First-principles data

1. intermetallic FeCo₂ (space group C2/m), (110) surface, 10.2-Å-thick slab: DFT-PBEsol workfunction 4.45 eV
2. TiAl8 (space group I4/mmm), (100) surface, 8.6 Å film: WC workfunction 4.16 eV
3. calcium scandium selenide (CaScSe₂), (100)-oriented film, approximately 8 Å thick, {110} in cubic notation, with magnesium replacing the outermost calcium: DFT-PBEsol workfunction 3.66 eV
4. intermetallic YPt₂Al (space group R-3m), (11-20) surface, 8.7-Å-thick slab: r²SCAN+D3(BJ)+SOC workfunction 4.30 eV
5. V2MoAu (space group P4/nmm), (100) surface, 9.2 Å film: DFT-r2SCAN workfunction 4.00 eV
6. MoRuIrO6 (space group P3m1), (11-20) surface, 6.9 Å film: DFT-PBEsol (remark: doubtful) workfunction 4.73 eV
7. GeScTe₃, two-dimensional crystal: DFT-PBEsol workfunction 5.33 eV
8. Cu₂Sb₂Se₅ (space group C2/m), two-dimensional crystal, 2 monolayers: DFT (LDA) workfunction 5.63 eV
9. intermetallic Au₂Cu (space group I4/mmm), (001) surface, 17.2-Å-thick slab: TASK workfunction 4.56 eV
10. intermetallic La₅PtZn₄ (space group P4/mmm), (110) surface, 5.2-Å-thick slab: DFT-HSE06 workfunction 2.72 eV
11. strontium silver germanide (Sr₂Ag₂Ge) (space group C2/c), (010) surface, 8.9-Å-thick slab: DFT-HSE06 workfunction 2.85 eV
12. intermetallic SrRh₂Zn (space group R-3m), (10-10) surface, 7.6-Å-thick slab: DFT-HSE06 workfunction 3.62 eV
13. Cl₂CuFK (space group I4/mcm), (100) surface, 10.5-Å-thick slab: DFT-r2SCAN workfunction 6.59 eV
14. intermetallic TaW₃, (010)-oriented film, approximately 9 Å thick, {110} in cubic notation: SCAN+rVV10 workfunction 4.82 eV
15. TiAl (titanium aluminide) (space group Pmma), (010) surface, 9.7-Å-thick slab: DFT-r2SCAN workfunction 4.04 eV
16. intermetallic TiNbMoCo (space group Imm2), (010) surface, 6.4-Å-thick slab: AM05 workfunction 3.93 eV